DFT results

A neutral interstitial carbon atom in trigonal PtPd₂Te₆ (P3̄m1, No. 164) (36-atom host supercell, chemical potentials taken from the elemental phases) was studied in r2SCAN, where its energy of formation equals 4.15 eV.
Within PBEsol, tetragonal SmCu₂Sn₂ (P4/nmm, No. 129) is found to have a density of states within about 0.2 eV of the Fermi energy of 2.474 states/eV per atom, a degree of spin polarisation around E_F of 81.02 % and a largest on-site spin moment of 5.642 μB.
Within PBEsol, monoclinic InGa₅Al₂As₈ (C2, No. 5) is found to have a hole effective mass m_h* harmonically averaged over directions of 0.104 m0 and an In₃AlAs₄–Ga₃AlAs₄ mixing energy (I4̄2m endmembers as reference) of 6.377 meV/atom.
Nickel-site beryllium in L12 Ni₃Ge (1 of 24 replaced) was studied in r2SCAN+rVV10, where its density of states within about 0.4 eV of the Fermi energy equals 0.492 states/eV per atom.
Within r2SCAN+SOC, the (110) facet of tetragonal Y₂ZnAl (P4/mmm, No. 123) (film 5.0 angstroms in thickness) (remark: doubtful) is found to have a density of states within about 0.2 eV of the Fermi energy of 1.074 states/eV per atom.
Platinum-site zinc (site 1 of 2) in monoclinic La₃IrPt₂ (C2/m, No. 12) (1 of 12 replaced) was studied in HSE06, where its density of states within about 0.4 eV of the Fermi energy equals 0.502 states/eV per atom.
The (11-20) surface of Cd3Zn2SSe4 (R3m) (6.2 Å film) was studied in optPBE-vdW, where its ionization potential (IP) equals 5.87 eV.
The (101̄0) facet of C14 NbCr₂ (film 12.6 angstroms in thickness) was studied in SevenNet-0 (machine-learned potential), where its surface energy γ equals 2.85 J/m².
Within PET-OMAD-S (machine-learned potential), tetragonal CaMgAg₅ (I4̄m2, No. 119) is found to have an elastic tensor component C44 of 20.59 GPa, a VRH Poisson's ratio of 0.334, an aggregate compressional wave velocity V_P of 3.813 km/s, a polycrystalline transverse sound velocity of 1.904 km/s and a Debye temperature derived from elastic moduli of 237.9 K.
The (100) facet of tetragonal Ta₂RuPt (I4/mmm, No. 139) (film 8.1 angstroms in thickness) was studied in r2SCAN+D3(BJ)-ATM+SOC, where its surface energy γ equals 3.23 J/m².
Within mBEEF, a neutral chlorine vacancy (site 2 of 2) in monoclinic Mn₂Cl₂BrI (Cm, No. 8) (24-atom host supercell, chemical potentials taken from the elemental phases) (remark: doubtful: it includes the strain energy of another functional's geometry) is found to have an energy of formation of 3.78 eV.
Within LDA, a neutral vanadium antisite on the strontium site in monoclinic SrAlVO₅ (C2/c, No. 15) (32-atom host supercell) is found to have a cell spin magnetic moment of 2.998 μB and a largest on-site spin moment of 2.427 μB.
Platinum-site sodium in cubic platinum dinitride (Pa3̄, No. 205) (1 of 8 replaced) was studied in PBEsol (remark: doubtful), where its cell spin magnetic moment equals 0.440 μB and its largest on-site spin moment equals 0.028 μB.
The (100) facet of tetragonal CrCoPt₂ (I4/mmm, No. 139) (film 5.6 angstroms in thickness) was studied in PBEsol (remark: not the ground state), where its calculated VBM–CBM gap equals 0.00 eV.
A neutral Ga vacancy (8-fold site) in Mg4LaGa3 (P4/mmm) (32-atom cell) was studied in OFR2, where its density of states within about 0.4 eV of the Fermi energy equals 0.373 states/eV per atom.
Within r2SCAN, a neutral tin antisite on the germanium site (next to 1 Si and 3 Sn) in trigonal Si₂GeSn (P3m1, No. 156) (36-atom host supercell) is found to have an average outward displacement of the defect's nearest neighbors of 0.139 Å and a greatest distance moved by any host atom of 0.147 Å.